LAK + defect scattering theory run on RhAl (rhodium aluminide) in #221, silicon incorporated on the aluminum sublattice (remark: not checked against measurements) finished: specific residual resistivity (dilute limit) = 1.47 μΩ cm per at.%
r²SCAN run on a-InGaZnO (In:Ga:Zn = 3:2:1), O atom (bonded to 3 In and 1 Ga; 3.86 Å from the defect) at an O vacancy (charge +2; the missing O was bonded to 4 In; nearest metals In at 2.4 Å, In at 2.6 Å, In at 2.6 Å, In at 2.7 Å and Ga at 3.8 Å) (remark: not checked against measurements; a learned potential made the glass; without the cell's charged background, about 0.2 eV higher per unit of positive charge; with the core hole its sign may differ) finished: O 1s BE shift (initial state only) vs. mean O BE of the defect-free film = 0.30 eV, change in the atom's initial-state O 1s binding energy on introducing the defect = 0.21 eV